CdPb3Se3Te in R3m | DFT-LDA | atomic volume: 29.5 Å³/atom
LaNiSiN in P4/nmm | DFT-LDA | atomic volume: 14.6 Å³/atom